DFT results

Crystal	Symmetry	System	Method	Remark	Calculated minimum vertical band gap [eV]
trigonal Li₂ThBi₂	No. 164	-	LDA (VWN)	-	0.909
trigonal Ag₂CeN₂	No. 164	-	HSE	doubtful	0.898
RbTaP2O8	C2/m	-	HSE	-	5.119
trigonal CaPAsO₆	No. 149	at the lattice parameters of CaSbAsO₆	HSE12	-	4.760
monoclinic Hf₂Te₃OCl₄	No. 8	-	evGW0@r2SCAN	-	2.496
C6H8Cl2N2Ni	P2/c	at 4.5 GPa	LDA+U	-	2.446
monoclinic HfRe₂S₃Se₂Te	No. 8	(001) biaxial strain, ε = -1.6%	HSE	-	1.506
rhombohedral ZnAs₂Te	No. 160	-	PBE0	-	1.816